First-principles data

| formula | symmetry | theory | band gap at 300 K using r2SCAN phonons [eV] |
|---|---|---|---|
| zinc nickel fluoride ZnNiF<sub>6</sub> | R-3 | HSE06's gap, shifted by Allen-Heine-Cardona theory (r2SCAN) and a learned potential's expansion (of a structure that only it relaxed) | 3.10 |